Calculated properties

## (11-20) 9R-zinc sulfide surface, 5.6 Å film
HSE06 hybrid DFT results
calculated energy band gap: 3.9 eV
experimental value: bulk ZnS (sphalerite, F-43m): band gap = 3.6 eV

## Na4TaSb3O12 in P-1, triclinic
DFT (PBE) results
mean atomic volume: 12 Å³/atom

## SnC in P63mc, neutral H interstitial, 32-atom cell, Sn-rich
DFT-LDA results
remark: doubtful: it includes the strain energy of another functional's geometry
defect formation enthalpy ΔHf: 1.7 eV

## (1 0 0) ordered Ge0.5Si0.5O2 surface in P2_1, monoclinic, 8.8 Å film
DFT (PBE) results
calculated Eg (direct): 4.124 eV

## Cu2SnS3 in Cc, (010) surface, 16.9 Å film
HSEsol results
calculated energy band gap: 0.8 eV

## WSeTe in P6_3mc, hexagonal, Sb substituting for Se (SbSe), 1 in 8
PBE+D3(BJ) results
calculated largest energy gap near the Fermi level: 0.453 eV
calculated ε(lowest unoccupied) − ε(highest occupied): 0.000 eV

## Mg3SSe2 in P3m1, (11-20) surface, 6.2 Å film
DFT-LDA results
calculated Eg (direct): 2.643 eV

## La5YO9 in Cm, monoclinic
DFT (PBEsol) results
lattice parameter a: 13.69 Å
b: 3.881 Å
c-axis lattice parameter: 8.993 Å

## MnFeP2Te6, 2D sheet
DFT-LDA results
magnetization M: 0.2 μ_B/atom

## (1 0 0) tetragonal zirconia surface, 7.2 Å film
revPBE results
CBM depth below vacuum: 2.3 eV
experimental value: ZrO2 (phase not stated): electron affinity = 2.07 eV

## La2PI2 in P-3m1, trigonal
PBE+D3(BJ) results
E_form: -1.8 eV atom⁻¹

## SiAl7 in P4/mmm, tetragonal, neutral missing Al atom (VAl) (site 1 of 3), 32-atom cell
r2SCAN meta-GGA results
density of states N(E) averaged over approximately EF ± 0.4 eV: 0.385 states/eV per atom

## (0001) Ni3Sn surface in P6_3/mmc, hexagonal, 8.4 Å film
DFT-LDA results
surface energy: 1.8 J/m2

## (11-20) SnHfGe2 surface in R3m, rhombohedral, 17.4 Å film
DFT (PBEsol) results
remark: doubtful: the cells may differ in a second way, such as a distortion that only some of them made, so their differences needn't come from the stated change
density of states N(E) averaged over approximately EF ± 0.2 eV: 0.448 states/eV per atom

## (0001) D019 Fe3Ga surface, 8.2 Å film
PET-OMat-S (machine-learned potential) results
surface energy: 1.8 J/m2

## (0 1 0) orthorhombic barium hydride surface, 8.2 Å film
PET-MAD-S 1.6 (machine-learned potential) results
surface energy: 0.5 J/m2

## Hf3SnSe2S6, neutral missing Se atom (VSe) in a sheet, 36-atom cell
r2SCAN meta-GGA results
E_vac − E_VBM: 6.3 eV

## tantalum digermanide (TaGe2) in P3_212, trigonal, As substituting for Ge (AsGe), 1 in 18
DFT-LDA results
density of states N(E) averaged over approximately EF ± 0.4 eV: 0.329 states/eV per atom

## (11-20) InAlO3 surface in R3m, rhombohedral, 11.5 Å film
HSEsol results
calculated Eg (direct): 2.978 eV

## TiSi in Cmmm, Nb substituting for Ti, 12.5% Nb
PW91 results
density of states N(E) averaged over approximately EF ± 0.4 eV: 0.589 states/eV per atom

## ordered Sn2.5Ge0.5N4 in Pm, monoclinic
r2SCAN meta-GGA results
mean atomic volume: 16 Å³/atom

## Nb4CN3 in Cm, monoclinic, neutral missing Nb atom (VNb) (next to 1 C and 5 N), 24-atom cell
RPBE results
density of states N(E) averaged over approximately EF ± 0.4 eV: 0.358 states/eV per atom

## InGaAl2O6 in R3, rhombohedral, neutral O self-interstitial (O_i), 40-atom cell
HSE06@PBE results
calculated largest energy gap near the Fermi level: 4.626 eV
calculated ε(lowest unoccupied) − ε(highest occupied): 4.626 eV

## MgZn2Te3 in Imm2, orthorhombic, Al substituting for Zn (AlZn), 1 in 10
AM05 results
remark: doubtful: it includes the strain energy of another functional's geometry
energy of substitution: 1.2 eV

## copper gallium telluride (CuGaTe2) in R-3m, rhombohedral, (11-20) face, 4.0 Å film
DFT (PBE) results
E_vac − E_VBM: 5.2 eV

## HfZr2N3 in I4/mmm, tetragonal
DFT-LDA results
remark: doubtful: it includes the strain energy of another functional's geometry
E_form: -2.2 eV atom⁻¹

## MgZnIn4S8 in F-43m, cubic
DFT (PBE) results
electron effective mass m*: 0.13 m₀

## MgZn2O3 in P3m1, trigonal, neutral missing Zn atom (VZn) (site 2 of 2), under +0.75% of biaxial strain in the (0001) plane ({111} on the underlying cubic axes), 24-atom cell
WC results
total spin moment per cell: 1.996 μB
maximum local spin moment: 0.268 μB

## MgZn2S2Se in P3m1, trigonal, neutral Se antisite on the Mg site (SeMg), under +1.5% of biaxial strain in the (0001) plane (on the ordered crystal's own axes), 24-atom cell, from the pure elements
DFT (PBEsol) results
remark: doubtful: it includes the strain energy of another functional's geometry
defect formation enthalpy ΔHf: 4.3 eV

## B2 TiZn in Pm-3m
optB88-vdW results
mean atomic volume: 16 Å³/atom

## NbVN2 in P-6
DFT (PBEsol) results
mean atomic volume: 10 Å³/atom

## NbGe2 in P6222, (0001) surface, 6.8 Å film
r2SCAN meta-GGA results
work function φ: 4.3 eV